Computed values

At the r2SCAN level, monoclinic Sc4AsPSe2 [P2/m] shows an electrons per atom (filled shells, P 3p) of 4.1, a band centre from the Fermi level (filled shells, P 3p) of -3.62 eV, an electrons per atom (filled shells, Se 4p) of 4.8 and a band centre from the Fermi level (filled shells, Se 4p) of -4.72 eV.